Within GGA-PBEsol, As substituting for Si at the (211) twin boundary in C11b MoSi2 (areal solute density 1/0.85 nm⁻²) (remark: not checked against measurements) is found to have a segregation energy at the most stable site, relative to a substitutional site in bulk MoSi2 (negative = favorable segregation) of -0.50 eV.